Simulation summary

Formula & Symmetry & System & Theory & Remark & Result \\
\hline
TiSi2 & Cmcm & randomly placed Ti atoms on Si sites, 3.0 per 100 lattice sites, or 5% of the Si sites, atoms at rest, averaged over directions & LDA + Kubo-Greenwood on PBEsol geometries & not checked against measurements & electrical resistivity in the T → 0 limit 121 micro-ohm cm; concentration-normalised residual resistivity of the defects 40 μΩ cm per % of sites \\
VN & P-6m2 & Ru impurity, chemical-potential range limited by precipitation of the pure elements or by vacancies forming spontaneously, without other compounds as competing phases & PBEsol on r²SCAN geometries & the same calculation in r2SCAN missed its lab check & activation energy for V-vacancy-mediated diffusion at equilibrium under V-rich conditions, referenced to the most stable site 7.35 eV; activation energy for V-vacancy-mediated diffusion at equilibrium under N-rich conditions, referenced to the most stable site 4.59 eV \\
Si–I pair (neutral atoms, isolated) & - & lowest-energy state found, separate α and β spatial orbitals & scalar-relativistic r²SCAN & - & net number of unpaired electrons at 0.6 Å 1; net number of unpaired electrons at 0.7 Å 1; net number of unpaired electrons at 0.8 Å 1; net number of unpaired electrons at 0.9 Å 1; net number of unpaired electrons at 1 Å 1; net number of unpaired electrons at 1.1 Å 1 \\
amorphous 4:1:1 indium-gallium-zinc oxide & - & O atom (bonded to 1 In, 2 Ga and 1 Zn; 3.39 Å from the defect) at an O vacancy holding one H (charge -1; as H on metal; the missing O was bonded to 3 In and 1 Zn; nearest metals Ga at 1.7 Å, In at 1.7 Å, In at 2.5 Å, In at 2.9 Å and Zn at 3.2 Å) & LAK on r²SCAN geometries & such values missed their lab check; a learned potential made the glass; metals trap two of the electrons, and in HSE06 such forms are almost never as stable as charge +1 & NQCC C_Q for ¹⁷O 1.58 MHz \\
Mo(110) (clean surface) & - & reaction benzotriazole → C6H5N3* (with its ring open), 1.12 nm² supercell & optB88-vdW//r²SCAN+rVV10 & r2SCAN+rVV10 missed its lab check on barriers & activation barrier from the adsorbed state 0.09 eV; apparent barrier (transition state vs. separated reactants) -3.40 eV \\
amorphous In-Ga-Zn oxide (In:Ga:Zn = 5:1:3) & - & O atom (neighbours In at 2.12 Å (which has 6 O), In at 2.12 Å (4 O), In at 2.14 Å (4 O), In at 2.23 Å (6 O); 2.61 Å from the defect) at an O vacancy (charge +1; the missing O was bonded to 4 In; nearest metals In at 2.0 Å, In at 2.3 Å, In at 2.4 Å, In at 2.6 Å and In at 3.7 Å) & LAK on r²SCAN geometries & a learned potential made the glass; it may ionize in a larger cell; this form is never the stable one in HSE06 & spin-up minus spin-down s-electron count in the atomic PAW sphere 0.008 electrons; l = 1 projected spin population in the atom's PAW augmentation sphere 0.064 electrons \\
amorphous ternary oxide containing indium and zinc in a mole ratio of 1 to 5 & - & O atom (of a hydroxyl; neighbours Zn at 1.96 Å (which has 4 O), Zn at 2.03 Å (4 O), In at 2.46 Å (4 O); H at 0.976 Å; 0.98 Å from the defect) at interstitial H (charge -1; as a hydroxyl; nearest metals Zn at 2.3 Å, Zn at 2.4 Å, Zn at 2.4 Å, Zn at 2.5 Å and In at 2.8 Å) & DFT-r2SCAN & such values missed their lab check; a learned potential made the glass; it may ionize in a larger cell; metals trap two of the electrons, and in HSE06 such forms are almost never as stable as charge +1 & NQCC C_Q for ¹⁷O -5.51 MHz; quadrupolar asymmetry parameter η_Q 0.77 \\
V_O in low-density a-InGaZnO4 (5.53 g/cm³) & - & 168-atom cell, configuration 2 & DD-PBE0 & a learned potential made the glass; not checked against measurements & long-range migration enthalpy E_m from the ground-state site, q = +2 1.70 eV \\
LaCuAl3 & I4mm & r2SCAN structure & DFT-r2SCAN & - & ballistic-limit conductance per cross-sectional area, current crossing the (001) plane 0.328 ×10¹⁵ S/m²; ballistic-limit conductance per cross-sectional area, current crossing the (100) plane 0.398 ×10¹⁵ S/m²; ballistic-limit conductance per cross-sectional area, current crossing the (110) plane 0.368 ×10¹⁵ S/m²; ballistic-limit conductance per cross-sectional area, current crossing the (101) plane 0.398 ×10¹⁵ S/m²; ballistic-limit conductance per cross-sectional area, current crossing the (111) plane 0.371 ×10¹⁵ S/m² \\
TaSi2 & P6222 & one F atom captured by the Si monovacancy, F coordinated by 1 Si and 1 Ta & DFT-r2SCAN & - & partial charge on fluorine from Bader analysis -0.92 e; volume of the F atom's Bader basin 9.7 Å3 \\
amorphous silicon oxyfluoride (SiOF) whose F atomic fraction is 7% (represented by Si36F8O68) & - & one HF molecule, at the minimum-energy site of one simulation cell, centre 2.76 Å from the closest atom of the guest-free glass, closest contact H···O = 1.72 Å & rev-vdW-DF2 on r²SCAN+rVV10 geometries & not checked against measurements; the glass is a bond-switching model & E_sol (vs. free gas, < 0 if bound) -0.44 eV \\
the reaction NHN* → N2* + H* on Ru(10-15) & - & - & optB88-vdW//rev-vdW-DF2 & the same calculation in rev-vdW-DF2 missed its lab check & forward activation barrier from the adsorbed reactant 1.09 eV \\
a-Al2O3 with an OH site density of 7.2 sites/nm² & - & tetrakis(dimethylamido)hafnium adsorbed on a full inhibitor layer of (dimethylamino)trimethylsilane (bound by SiMe3(NMe2) + H* → SiC3H9* + C2H7N; 2.7 per nm²), less one molecule per cell,, 1.11 nm² supercell & transition-state theory on ωB97M-V//r²SCAN+rVV10 & not checked against measurements; one patch of a glass that a learned potential made; the slab has a lower form; with estimated vibrations & Arrhenius activation energy for molecular desorption (250 °C) 1.06 eV; log10 of the molecular desorption rate constant in s⁻¹ at 150 °C 6.5; log10 of the molecular desorption rate constant in s⁻¹ at 250 °C 8.9; log10 of the molecular desorption rate constant in s⁻¹ at 350 °C 10.5 \\
gas-phase dissociation HfCp2Br⁻ → HfCpBr + Cp⁻ & - & - & ωB97M-V//ωB97X-D3(BJ) & not checked against measurements; a ground state's spin is unsure; spin-contaminated & dissociation energy (T = 0 K) 3.24 eV \\
GaAs & F-43m & B on Ga's site at the antiphase boundary on (110), after sliding sideways from the ideal structure, charge 0 & r²SCAN (VASP) & not checked against measurements; the reference site may not be converged & segregation energy at the site closest to the fault plane (negative = bound) -0.260 eV \\
gaseous [Sn(OH)2]2 & - & - & PBE0-D3(BJ) & - & μ 1.14 D; E(HOMO) -6.61 eV; calculated ΔE_HOMO-LUMO 5.44 eV; vibrational zero-point energy 143.9 kJ mol⁻¹; S°_298 420 J/(mol K); strongest infrared absorption peak, harmonic wavenumber 599 cm^-1 \\
beta-Si3N4 & P63/m & O_N-V_N associate, charge -1, spin 1/2, on the N site with 3 Si at a mean 1.73 Å and the N site with 3 Si at a mean 1.74 Å, about Cs symmetry, nucleus: Si with 2 N at 1.90 to 1.91 Å and 2 Si at 2.33 Å, with the most spin & DFT-HSE06 & the isotropic part lacks core polarization & isotropic ²⁹Si hyperfine parameter A_iso -252 MHz; axial spin-dipolar term b of the ²⁹Si A-tensor (A∥ = a_iso + 2b) -70.1 MHz \\
Rh2Si & Pnma & orientation-averaged, single crystal, diffuse surface scattering (p = 0) & PBEsol + a Boltzmann size-effect model & not checked against measurements; its bulk resistivity comes from a calculation that missed its lab check & 295 K resistivity of a square nanowire, 5 nm × 5 nm cross-section 72.9 micro-ohm cm; 295 K resistivity of a square nanowire, 10 nm × 10 nm cross-section 59.0 micro-ohm cm; 295 K resistivity of a square nanowire, 20 nm × 20 nm cross-section 52.2 micro-ohm cm; 295 K resistivity of a square nanowire, 50 nm × 50 nm cross-section 48.3 micro-ohm cm \\
4H-SiC & - & B_C-V_C associate, 4H polytype, charge 0, spin 1/2, on the quasi-cubic site of C and the quasi-cubic site of C, about C1 symmetry, nucleus: Si with 2 C at 1.87 Å and 1 B at 1.92 Å, 3.23 Å from the atom with the most spin & r²SCAN on HSE06 geometries & the isotropic part lacks core polarization & isotropic ²⁹Si hyperfine parameter A_iso -103 MHz; axial spin-dipolar term b of the ²⁹Si A-tensor (A∥ = a_iso + 2b) -10.8 MHz \\
La-doped HfO2/SiO2 bilayer on the Si(001) substrate & - & Si dangling bond (backed by three Si) (charge -1; 0.4 Å into the Si from the Si/SiO2 interface at the channel's upper face; nearest its centre are Si at 0.0 Å, Si at 2.3 Å and Si at 2.4 Å) in a stack & PBEsol on HSE06 geometries & atoms' shifts narrowly missed their lab check; one small model of the interface & initial-state contribution to the defect-induced Si 2p binding-energy shift ΔE_B of an individual atom 4.0 Å from the defect center (algebraically higher of 2 distinct shifts at that distance) -0.23 eV \\
N in place of one Nb atom in the top plane of the Nb(110) surface & - & N relaxes off the site & r²SCAN+rVV10 on rescaled rev-vdW-DF2 geometries & the same calculation in rev-vdW-DF2 missed its lab check on pure metals & substitutional incorporation energy (N source: gaseous NH3 minus 3/2 H2, Nb sink: crystalline Nb) -0.57 eV; segregation energy relative to the equivalent site 4.6 Å below the surface (negative if this site is favored) -1.27 eV \\
gas-phase reaction Mg(vinyl)2 → Mg(vinyl) + vinyl & - & - & CCSD(T)//PBE0-D3(BJ) & not checked against measurements & bond dissociation energy at 298 K (as an enthalpy) 301.1 kJ mol⁻¹ \\
near-interface Ga dangling bond with three N back-bonds at Si3N4 on both polar faces of Al0.25Ga0.75N & - & 0.6 Å into the Al0.25Ga0.75N from interface 1, the metal face, (0001), of Al0.25Ga0.75N against Si3N4, total charge 0, reaction: among the atoms of Ga• + HF, a step that breaks Al-H and N-H and forms H-H & LC-ωPBE + transition-state theory with a kT/h prefactor & one path at one site in one model; a more direct path may be much lower; a carrier stays in the bands, so the reacting atoms have another charge; not checked against measurements & log₁₀ of the forward reaction rate (s⁻¹) including zero-point energy at 125 °C 1.3; log₁₀ of the forward reaction rate (s⁻¹) including zero-point energy at 400 °C 6.3 \\
HCOOH on clean Ta(110) & - & molecularly adsorbed at 0.81 per nm² & r²SCAN+rVV10 & - & shortest O-Ta bond length between adsorbate and surface 2.13 Å; shortest C-Ta bond length between adsorbate and surface 2.23 Å; maximum adsorption-induced C–O bond length change 0.216 Å; maximum adsorption-induced C–H bond length change -0.007 Å; maximum adsorption-induced O–H bond length change -0.001 Å \\